Simulation summary

We ran vdW-DF3-opt2 on a free-standing 2D crystal of Sb2S2Te (R3m) (thickness of 2 layers) (remark: doubtful) and found that its EA is 4.34 eV.

We ran DFT-r2SCAN on a Ga atom occupying a Si lattice site (3-fold site) in Hf3Cu4Si4 (C2/m) (1-in-12 replacement) and found that its lattice parameter along the a axis is 7.441 Å, its lattice constant b is 12.96 Å, its c is 3.906 Å, its mean dopant–neighbour distance over the 3 closest atoms is 2.410 Å and its volume change per atom is 0.506 %.

When a Bi atom occupying a Pb lattice site in cesium lead bromide (CsPbBr3) (R-3c) (1-in-6 replacement) is calculated with DFT-HSE06, the calculated maximum gap around the Fermi energy is 2.114 eV and the calculated energy gap between occupied and unoccupied states is 0.000 eV.

When F substituting for O (site 1 of 2) in 6H-BaRuO3 (P63/mmc) (1 in 18) is calculated with DFT-HSE06 (remark: doubtful: the cell isn't fully relaxed), the electronic DOS in a window of about ±0.4 eV centered on the Fermi energy is 0.262 states/eV per atom.